Computed values

Q: What does PBE give for rutile TaO2?
A: The ΔHf is -2.6 eV/atom.

Q: What does LDA give for Ba6PbSnO2 (P4/mmm)?
A: The ΔHf is -1.6 eV/atom.

Q: What does PBE give for Er4CoSi12 (Im-3m)?
A: The ΔHf is -0.3 eV/atom.

Task: estimate the PET-MAD-S 1.6 (machine-learned potential) result for LuHfNbAl (Pmm2).
Answer: ΔHf -0.1 eV/atom